Formula  Symmetry  System  Theory  Remark  Result
BaPt2S3  P4_12_12  conduction electrons  r²SCAN + spin-orbit coupling  The undoped crystal's own electrons and holes change the coefficient by 10 μV/K or more up to 10¹⁸ per cm³ at 900 K, and the second set's often at heavier doping and lower temperature too. Those values hang on the gap, and on giving electrons and holes the same relaxation time. r2SCAN usually makes a gap too narrow. HSE06 gives these bands a gap of 2.06 eV  Seebeck coefficient (1e+18 cm⁻³ doping, 300 K) -660 μV/K; Seebeck coefficient (1e+19 cm⁻³ doping, 300 K) -462 μV/K; Seebeck coefficient (1e+20 cm⁻³ doping, 300 K) -265 μV/K; Seebeck coefficient (1e+21 cm⁻³ doping, 300 K) -86 μV/K
CsHoZnTe3  Cmcm  at 300 K  r²SCAN+rVV10  -  50% quantile of the κL-weighted phonon frequency distribution for a 100 nm grain size 36 cm^-1; 90% quantile of the κL-weighted phonon frequency distribution for a 100 nm grain size 86 cm^-1
ZnInMoF6  P312  at 300 K  r²SCAN+U  -  lattice thermal conductivity (κl) along [100] 1.2 W/m-K; κL along b 1.2 W/m-K; lattice thermal conductivity along [001] 0.48 W/m-K
GaTeCl  Pnnm  at 300 K  r²SCAN+rVV10  -  Λ_median of heat-carrying phonons 22 nm; median group velocity of heat-carrying phonons 1.6 km/s; thermal-conductivity-weighted median phonon lifetime 12 ps
olivine-type NaTmGeO4  -  at 300 K  r2SCAN  -  lattice thermal conductivity (κl) along [100] 4.2 W/m-K; κL along b 6.5 W/m-K; lattice thermal conductivity along [001] 4.8 W/m-K
TiMnIrSn  F-43m  at 600 K  r2SCAN  -  κph 1.8 W/m-K; isotopically pure κph 1.8 W/m-K; phonon thermal conductivity for a grain size of 100 nm 1.5 W/m-K; lattice thermal diffusivity 0.70 mm²/s; isochoric heat capacity Cv 2.57 MJ/(m³ K); heat-capacity-weighted mean anharmonic linewidth relative to frequency (%) 6.2
scheelite gadolinium vanadate  -  O 1s core level, reference: IrO2, in space group 136  r2SCAN  -  binding energy EB (E_VBM = 0) 527.76 eV; shift in binding energy -2.24 eV; initial-state contribution to the core-level shift -3.38 eV; screening contribution to the core-level shift 1.14 eV
YZr9O20  P1  -  r2SCAN  -  E_above_hull 70 meV atom⁻¹; E_coh 7.37 eV/atom; ρ_calc 5.90 g cm⁻³
MnFe(PO4)2  P21/m  -  r²SCAN+U and HSE06  -  ωLO,max 1229 cm^-1
FeAsP  Pmn2_1  -  r2SCAN  -  powder SHG coefficient 41.7 pm/V; maximum second-order NLO coefficient d for co-polarized fundamental and SH waves 52.4 pm/V; Miller δ 0.006 pm/V
WO(P2O7)  C2/m  conduction electrons  r²SCAN + spin-orbit coupling  -  Seebeck coefficient (1e+18 cm⁻³ doping, 600 K) -741 μV/K; Seebeck coefficient (1e+19 cm⁻³ doping, 600 K) -542 μV/K; Seebeck coefficient (1e+20 cm⁻³ doping, 600 K) -345 μV/K; Seebeck coefficient (1e+21 cm⁻³ doping, 600 K) -151 μV/K
Pb3Ga3Ge2SbO14  P321  holes  HSE06 + spin-orbit coupling  -  Seebeck coefficient (1e+18 cm⁻³ doping, 900 K) 735 μV/K; Seebeck coefficient (1e+19 cm⁻³ doping, 900 K) 537 μV/K; Seebeck coefficient (1e+20 cm⁻³ doping, 900 K) 339 μV/K; Seebeck coefficient (1e+21 cm⁻³ doping, 900 K) 146 μV/K
BiMgMnO6  P-1  -  r2SCAN  -  √⟨u_a²⟩ of Bi at 298 K 0.062 angstrom; square root of the b-axis mean-square displacement of Bi at 298 K 0.066 angstrom; u_rms of Bi along c at 298 K 0.087 angstrom; √⟨u_a²⟩ of Mg at 298 K 0.084 angstrom; square root of the b-axis mean-square displacement of Mg at 298 K 0.100 angstrom; u_rms of Mg along c at 298 K 0.075 angstrom
YAuGe  P6_3mc  -  HSE06 + spin-orbit coupling  -  intrinsic S at 300 K -30 μV/K; intrinsic S at 600 K -25 μV/K; intrinsic S at 900 K -14 μV/K
Cs2LiY(BH4)6  Fm-3  conduction electrons  HSE06 + spin-orbit coupling  -  Seebeck coefficient (1e+18 cm⁻³ doping, 300 K) -671 μV/K; Seebeck coefficient (1e+19 cm⁻³ doping, 300 K) -474 μV/K; Seebeck coefficient (1e+20 cm⁻³ doping, 300 K) -280 μV/K; Seebeck coefficient (1e+21 cm⁻³ doping, 300 K) -108 μV/K
Ge7Si9  P1  -  HSE06 + spin-orbit coupling  -  intrinsic electron or hole concentration at 600 K 3.5e+15 cm^-3; intrinsic electron or hole concentration at 900 K 1.8e+17 cm^-3
Ho2ZnS4  Pnma  -  r2SCAN  -  average LO phonon energy 36 meV
Cs2Te5  Cmcm  -  r²SCAN + spin-orbit coupling  The undoped crystal's own electrons and holes change the coefficient by 10 μV/K or more up to 10¹⁸ per cm³ at 600 K and up to 10¹⁹ at 900 K, and the second set's often at heavier doping and lower temperature too. Those values, of which some even have their sign reversed, hang on the gap, and on giving electrons and holes the same relaxation time. r2SCAN usually makes a gap too narrow. HSE06 gives these bands a gap of 0.83 eV  intrinsic Seebeck coefficient at 300 K with DOS scattering 123 μV/K; intrinsic Seebeck coefficient at 600 K with DOS scattering 13 μV/K; intrinsic Seebeck coefficient at 900 K with DOS scattering -55 μV/K
Sr3Ga2As4  C2/c  at 600 K  r²SCAN+rVV10  -  κL along a in a single 100 nm grain 0.79 W/m-K; b-axis lattice thermal conductivity of a single 100 nm grain 0.96 W/m-K; intragrain lattice thermal conductivity along c for a grain size of 100 nm 0.73 W/m-K
La2EuS4  I-42d  at 300 K  r2SCAN  -  κph 2.1 W/m-K; isotopically pure κph 2.1 W/m-K; phonon thermal conductivity for a grain size of 100 nm 1.4 W/m-K; lattice thermal diffusivity 1.3 mm²/s; isochoric heat capacity Cv 1.63 MJ/(m³ K); heat-capacity-weighted mean anharmonic linewidth relative to frequency (%) 2.3
SrFeRhO6  P312  -  r²SCAN+U and HSE06  -  ωLO,max 668 cm^-1
CaAgAs  P-62m  -  r2SCAN  -  Δa/a (%) per 1% ΔV/V 0.35; Δc/c0 in percent at a ΔV/V0 of 1% 0.30
V2Te2O7F2  P-1  -  r²SCAN+U+rVV10  -  lattice vibrational free energy at 50 K 68 meV atom⁻¹; lattice vibrational free energy at 100 K 66 meV atom⁻¹; lattice vibrational free energy at 200 K 56 meV atom⁻¹; lattice vibrational free energy at 298 K 38 meV atom⁻¹; lattice vibrational free energy at 600 K -51 meV atom⁻¹; lattice vibrational free energy at 1000 K -225 meV atom⁻¹
BiZnF5  C2/c  -  HSE06  -  optical dielectric constant 2.53; real part of the refractive index 1.59; birefringence Δn 0.034; reflectance in the transparent region below the gap 0.052; electronic polarizability 8.71 Å³ per formula unit
DyPd2Sn  Fm-3m  -  r2SCAN  -  energy below which phonons contribute half of the electrical resistivity at 77 K 3.6 meV
Sr2ZnAsP  Cmc2_1  -  r²SCAN+rVV10  -  √⟨u²⟩ per Cartesian component for Sr at 0 K 0.043 angstrom; √⟨u²⟩ per Cartesian component for Zn at 0 K 0.050 angstrom; √⟨u²⟩ per Cartesian component for As at 0 K 0.042 angstrom; √⟨u²⟩ per Cartesian component for P at 0 K 0.052 angstrom
Sr3CuPtO6  C2/c  -  r²SCAN and HSE06  -  optical dielectric constant 4.19; vibrational part of the static dielectric constant 7.01; real part of the refractive index 2.05; birefringence Δn 0.205; reflectance in the transparent region below the gap 0.118; electronic polarizability 18.7 Å³ per formula unit
La2Rh2Au  Cmmm  -  PBEsol + spin-orbit coupling  -  energy below which phonons contribute half of the electrical resistivity at 77 K 7.7 meV
InSbO4 (indium antimonate)  P2_1/c  -  r²SCAN + spin-orbit coupling  -  intrinsic Seebeck coefficient at 900 K with DOS scattering -946 μV/K
NaGaSi2O6  C2/c  at 600 K  r2SCAN  -  50% quantile of the κL-weighted phonon frequency distribution for a 100 nm grain size 104 cm^-1; 90% quantile of the κL-weighted phonon frequency distribution for a 100 nm grain size 540 cm^-1
Sr2ZnAs2  Ibam  -  r²SCAN+rVV10  -  √⟨u_a²⟩ of Sr at 298 K 0.108 angstrom; square root of the b-axis mean-square displacement of Sr at 298 K 0.102 angstrom; u_rms of Sr along c at 298 K 0.105 angstrom; √⟨u_a²⟩ of Zn at 298 K 0.101 angstrom; square root of the b-axis mean-square displacement of Zn at 298 K 0.107 angstrom; u_rms of Zn along c at 298 K 0.101 angstrom
CdZnGe2As4  I-4  at 300 K  r2SCAN  -  κL along a in a single 100 nm grain 4.3 W/m-K; b-axis lattice thermal conductivity of a single 100 nm grain 4.3 W/m-K; intragrain lattice thermal conductivity along c for a grain size of 100 nm 3.8 W/m-K